DFT results

Formula	Symmetry	Case	Theory	Full width at half maximum of the defect emission at 300 K [eV]	Defect Huang-Rhys factor S
Sr2NBr	R-3m	Se on Br's site	r2SCAN meta-GGA	0.37	12.2
Pb4PtZr3O12	R3c	point defect K_Pb	r2SCAN meta-GGA	0.50	8.2